Calculated properties

* SiHCl3 adsorbed on bare α-quartz SiO2(0001), closed by siloxane bridges, coverage 0.70 per nm², intact: HSE06-D3//r2SCAN+rVV10 (remark: not checked against measurements) electronic adsorption energy ΔE_ads, exothermic negative -0.44 eV